Calculated properties

1. D022 TaAl3 (space group I4/mmm), (112) surface, sites: 2: RPA, on RPBE's structures adsorption energy of CO in the random phase approximation -1.74 eV
2. (010) Ag3 As1 Se4 surface (space group Pmn2₁), sites: 1: the study of adsorption in the RPA (on RPBE's orbitals and r2SCAN+rVV10's structures) adsorption energy of CO in the random phase approximation -0.07 eV
3. (001) Be1 Dy2 Ru2 surface (space group Immm): RPA, on RPBE's structures adsorption energy of CO in the random phase approximation -1.36 eV
4. NbNi2Ir (space group Cmcm), (001) surface, sites: 2: RPA, on RPBE's structures adsorption energy of CO in the random phase approximation -1.61 eV
5. (111) CrB-type molybdenum monoboride surface, sites: 2: RPA, on RPBE's structures adsorption energy of CO in the random phase approximation -1.08 eV
6. (001) Hf4 N4 Ta1 surface (space group I4/m): RPA, on RPBE's structures adsorption energy of CO in the random phase approximation -3.13 eV
7. (100) Ag4 Cd3 Sn1 surface (space group Pmma): RPA, on RPBE's structures (remark: relaxed again to a volume 9% larger than its try's) adsorption energy of CO in the random phase approximation -0.04 eV
8. (101̄0) Ge1 Sb3 Zr5 surface (space group P6₃/mcm): RPA, on RPBE's structures adsorption energy of CO in the random phase approximation -1.65 eV
9. (010) Ca1 Cu1 Pd1 surface (space group Pnma), sites: 2: RPA, on RPBE's structures adsorption energy of CO in the random phase approximation -0.95 eV
10. WMo (space group Cmmm), (001) surface, sites: 2: RPA, on RPBE's structures adsorption energy of CO in the random phase approximation -1.40 eV
11. (111) C2 Co1 Er1 surface (space group Amm2): RPA, on RPBE's structures adsorption energy of CO in the random phase approximation -1.99 eV